DFT results

r2SCAN gives F_O–N_O in A-type lanthanum oxide (charge -2, at a 6-fold site of O and a 4-fold site of O, C1 symmetry, local vibrational mode: the only one) (remark: its lab check passed, but had no case like this; may lie within the host's longitudinal optical band) a change in harmonic vibrational frequency on ¹⁵N labelling of the ¹⁴N atom of the defect of -13.1 cm^-1.

PBEsol on rescaled r2SCAN geometries gives a free-standing 0.77 nm diameter [111] nanowire of Nb3Al (space group Pm-3n) (24 atoms per repeat, as Al6Nb18) (remark: this method missed its lab check on elements' work functions) a work function Φ of 3.63 eV.

rev-vdW-DF2 predicts that the elementary step CCCC* → CCC* + C* on CoAl(110) with mixed Al/Co termination (remark: not checked against measurements; the program warned about an electronic state) has a reaction energy E_rxn, non-interacting separate adsorbates of -0.02 eV.

r2SCAN on r2SCAN+rVV10 geometries predicts that a Cl atom (in ClF2; bonded to 2 F, and to O of the surface) of reacted ClF3 (split into ClF2 (on O and Zn) and F (on Zn)) on clean (10-10) surface of wurtzite ZnO (0.75 nm⁻² coverage) (remark: other products may be lower) has a Cl Bader charge (ground state) of 1.15 e.

rev-vdW-DF2 predicts that cyclo[CCCHCH2CHCCHCH] adsorbed on Pt(111) has a net Bader charge of the adsorbate of -0.11 e, a ΔWF on adsorption, 1.29 nm² per adsorbate of -1.22 eV and a highest-frequency harmonic mode of the adsorbate of 3079 cm^-1.

PBEsol gives the band of the torsion of OH bonded to Si (mixed with the bend of OH bonded to Hf and Si; one mode per cell) at the reacting site after the step O-H* + HfCl4 → O-HfCl3* + HCl on 4H-SiC(0001) slab with one OH adsorbed on every first-layer Si atom (cell area 1.0 nm²) (remark: an idealized termination; the product may have lower forms) a harmonic frequency of 695 cm^-1.

r2SCAN predicts that a Si dangling bond (backed by three Si, a centre of the Pb family) with As in place of the Si near the interface of Si4O5N2 on Si(001) (0.9 Å into the Si from interface 1) (remark: one site in one model; shallow levels aren't counted) has a most stable charge state over the full Si bandgap of 0.00 e.

RPBE on r2SCAN geometries gives Zr_Ni in a-Ni55W45 (site-averaged) (remark: not checked against measurements; a learned potential made the glass) a ΔE_sub, reference: bulk Zr, bulk Ni of 0.49 eV.